{"compound": "TlSrPS4", "space_group": "Pnma", "method": "r2SCAN+rVV10", "second-order elastic constant C44 [GPa]": 15.0, "second-order elastic constant C55 [GPa]": 21.7, "second-order elastic constant C66 [GPa]": 8.2}
{"compound": "C8H18Cd2Cl4N2O6", "space_group": "P2_1/c, monoclinic", "method": "r2SCAN+rVV10", "second-order elastic constant C11 [GPa]": 25.2, "second-order elastic constant C12 [GPa]": 24.0, "second-order elastic constant C13 [GPa]": 18.4, "second-order elastic constant C22 [GPa]": 35.3, "second-order elastic constant C23 [GPa]": 15.4, "second-order elastic constant C33 [GPa]": 68.4}
{"compound": "barium lanthanum tin selenide (Ba2LaSnSe5)", "space_group": "Cmc2_1, orthorhombic", "method": "r2SCAN+rVV10", "second-order elastic constant C11 [GPa]": 87.5, "second-order elastic constant C12 [GPa]": 24.2, "second-order elastic constant C13 [GPa]": 30.3, "second-order elastic constant C22 [GPa]": 45.9, "second-order elastic constant C23 [GPa]": 23.6, "second-order elastic constant C33 [GPa]": 46.4}
{"compound": "Cs2Cd(SeO3)2", "space_group": "R-3m, rhombohedral", "method": "DFT (r2SCAN)", "second-order elastic constant C11 [GPa]": 96.3, "second-order elastic constant C12 [GPa]": 43.5, "second-order elastic constant C13 [GPa]": 22.9, "second-order elastic constant C33 [GPa]": 49.4, "second-order elastic constant C44 [GPa]": 14.6, "second-order elastic constant C14 [GPa]": -5.1}
{"compound": "C8H8B2F4", "space_group": "P2_1/c, monoclinic", "method": "r2SCAN+rVV10", "second-order elastic constant C44 [GPa]": 9.5, "second-order elastic constant C55 [GPa]": 9.0, "second-order elastic constant C66 [GPa]": 6.7, "second-order elastic constant C15 [GPa]": 1.8, "second-order elastic constant C25 [GPa]": -2.1, "second-order elastic constant C35 [GPa]": 1.4}
{"compound": "TeO2", "space_group": "C2/c", "method": "r2SCAN+rVV10", "second-order elastic constant C11 [GPa]": 86.3, "second-order elastic constant C12 [GPa]": 20.4, "second-order elastic constant C13 [GPa]": 21.6, "second-order elastic constant C22 [GPa]": 32.9, "second-order elastic constant C23 [GPa]": 15.8, "second-order elastic constant C33 [GPa]": 174}
{"compound": "Gd2Si2O7 (gadolinium disilicate)", "space_group": "Pnma, orthorhombic", "method": "DFT (r2SCAN)", "second-order elastic constant C44 [GPa]": 99.0, "second-order elastic constant C55 [GPa]": 63.2, "second-order elastic constant C66 [GPa]": 65.9}
{"compound": "KOH·H2O", "space_group": "P2_1/c, monoclinic", "method": "DFT (r2SCAN)", "second-order elastic constant C46 [GPa]": 0.1}
{"compound": "strontium silver antimonide (SrAg4Sb2)", "space_group": "R-3m, rhombohedral", "method": "DFT (r2SCAN)", "second-order elastic constant C11 [GPa]": 113, "second-order elastic constant C12 [GPa]": 52.0, "second-order elastic constant C13 [GPa]": 29.9, "second-order elastic constant C33 [GPa]": 81.0, "second-order elastic constant C44 [GPa]": 8.0, "second-order elastic constant C14 [GPa]": 13.6}
{"compound": "barium bismuth vanadium oxide (Ba2BiV3O11)", "space_group": "P2_1/c, monoclinic", "method": "DFT (r2SCAN)", "second-order elastic constant C44 [GPa]": 24.6, "second-order elastic constant C55 [GPa]": 11.9, "second-order elastic constant C66 [GPa]": 24.1, "second-order elastic constant C15 [GPa]": 0.3, "second-order elastic constant C25 [GPa]": 0.2, "second-order elastic constant C35 [GPa]": 0.6}
{"compound": "YFe2B2", "space_group": "P-1", "method": "DFT (r2SCAN)", "second-order elastic constant C24 [GPa]": 9.3, "second-order elastic constant C25 [GPa]": 6.4, "second-order elastic constant C26 [GPa]": -19.3, "second-order elastic constant C34 [GPa]": 19.8, "second-order elastic constant C35 [GPa]": -8.7, "second-order elastic constant C36 [GPa]": 13.0}
{"compound": "tantalum niobium selenide (Ta2NbSe4)", "space_group": "C2/m, monoclinic", "method": "DFT (r2SCAN)", "second-order elastic constant C44 [GPa]": 62.6, "second-order elastic constant C55 [GPa]": 58.0, "second-order elastic constant C66 [GPa]": 57.1, "second-order elastic constant C15 [GPa]": -6.0, "second-order elastic constant C25 [GPa]": 17.1, "second-order elastic constant C35 [GPa]": 14.4}
{"compound": "Mg-Ru-Zn compound MgRuZn", "space_group": "Imma, orthorhombic", "method": "DFT (r2SCAN)", "second-order elastic constant C11 [GPa]": 186, "second-order elastic constant C12 [GPa]": 78.9, "second-order elastic constant C13 [GPa]": 83.6, "second-order elastic constant C22 [GPa]": 239, "second-order elastic constant C23 [GPa]": 117, "second-order elastic constant C33 [GPa]": 193}
{"compound": "barium titanium fluoride (BaTiF5)", "space_group": "C2/c, monoclinic", "method": "r2SCAN+U", "second-order elastic constant C11 [GPa]": 98.4, "second-order elastic constant C12 [GPa]": 21.9, "second-order elastic constant C13 [GPa]": 41.8, "second-order elastic constant C22 [GPa]": 83.1, "second-order elastic constant C23 [GPa]": 40.8, "second-order elastic constant C33 [GPa]": 82.0}
{"compound": "V2O3F3", "space_group": "Cm, monoclinic", "method": "r2SCAN+U+rVV10", "second-order elastic constant C11 [GPa]": 241, "second-order elastic constant C12 [GPa]": 10.3, "second-order elastic constant C13 [GPa]": 100, "second-order elastic constant C22 [GPa]": 43.2, "second-order elastic constant C23 [GPa]": 11.4, "second-order elastic constant C33 [GPa]": 224}
{"compound": "aurivilliusite (Hg2OI)", "method": "r2SCAN+rVV10", "second-order elastic constant C46 [GPa]": -1.6}